Task: estimate the rev-vdW-DF2 result for the bond scission step SiH$_3$N(CH$_3$)$_2$* → SiH$_2$N(CH$_3$)$_2$* + H* on the Ni/Si-terminated (111) facet of NiSi at an initial coverage of 6.9 Cl* per nm² (surface cell area 1.16 nm²) (remark: the surface itself rearranges; the layer rearranges into a higher form than its reference, and a lower one may exist).
Answer: breaking Si-H bond distance at the TS 2.20 Å, magnitude of the TS imaginary frequency with the slab atoms held fixed 115 cm-1, total net Bader charge of the adsorbed species in the TS geometry -0.09 e and ΔZPE‡ (forward) -0.04 eV

Task: estimate the rev-vdW-DF2 result for the reaction SiH$_2$Cl$_2$* → SiHCl$_2$* + H* on Si-terminated CoSi$_2$(111) precovered with 3.6 CO per nm² (surface cell area 1.12 nm²).
Answer: breaking Si-H bond distance at the TS 1.73 Å, magnitude of the TS imaginary frequency with the slab atoms held fixed 515 cm-1, total net Bader charge of the adsorbed species in the TS geometry -0.26 e and ΔZPE‡ (forward) -0.07 eV

Task: estimate the rev-vdW-DF2 result for the elementary step SiH$_4$* → SiH$_3$* + H* on the Si-terminated (110) surface of Mo$_3$Si at a preadsorbed Si coverage of 8.9 nm⁻² (surface cell area 1.35 nm²).
Answer: breaking Si-H bond distance at the TS 1.71 Å, magnitude of the TS imaginary frequency with the slab atoms held fixed 351 cm-1, total net Bader charge of the adsorbed species in the TS geometry -0.16 e and ΔZPE‡ (forward) -0.07 eV

Q: What does rev-vdW-DF2 give for the reaction SiHF2* → SiF2* + H* on Si-terminated HfSi(210) (axes b < c < a)?
A: The breaking Si-H bond distance at the TS is 2.04 Å, the magnitude of the TS imaginary frequency with the slab atoms held fixed is 726 cm-1, the total net Bader charge of the adsorbed species in the TS geometry is -0.74 e and the ΔZPE‡ (forward) is -0.09 eV.

Q: What does rev-vdW-DF2 give for SiH$_2$Cl$_2$* → SiHCl$_2$* + H* on Si-terminated IrSi(011) (b < a < c) with 5.1 F nm⁻² preadsorbed (surface cell area 1.57 nm²)?
A: The breaking Si-H bond distance at the TS is 1.65 Å, the magnitude of the TS imaginary frequency with the slab atoms held fixed is 54 cm-1, the total net Bader charge of the adsorbed species in the TS geometry is 0.19 e and the ΔZPE‡ (forward) is 0.00 eV.

Task: estimate the rev-vdW-DF2 result for the dissociation of surface-bound SiH$_3$N(C(CH$_3$)(NCH$_3$))(CH$_3$) into surface-bound SiH$_2$N(C(CH$_3$)(NCH$_3$))(CH$_3$) and H on Sc/Si-terminated ScSi(010) (axes c < a < b) (remark: it probably has a faster way to split).
Answer: breaking Si-H bond distance at the TS 2.60 Å, magnitude of the TS imaginary frequency with the slab atoms held fixed 400 cm-1, total net Bader charge of the adsorbed species in the TS geometry -1.33 e and ΔZPE‡ (forward) -0.08 eV

Task: estimate the rev-vdW-DF2 result for the reaction SiH3Cl* → SiH2Cl* + H* on Si-terminated tetragonal WSi2(112) precovered with 12.9 O per nm² (1.24 nm² cell) (remark: the surface itself rearranges; may include a further rebuilding of the surface).
Answer: breaking Si-H bond distance at the TS 2.07 Å, magnitude of the TS imaginary frequency with the slab atoms held fixed 1084 cm-1, total net Bader charge of the adsorbed species in the TS geometry -0.40 e and ΔZPE‡ (forward) -0.07 eV

Q: What does rev-vdW-DF2 give for the elementary step *SiH$_2$OH → *SiHOH + *H on tetragonal-phase MoSi$_2$(110) with mixed Mo/Si termination?
A: The breaking Si-H bond distance at the TS is 3.29 Å, the magnitude of the TS imaginary frequency with the slab atoms held fixed is 513 cm-1, the total net Bader charge of the adsorbed species in the TS geometry is -0.61 e and the ΔZPE‡ (forward) is -0.05 eV.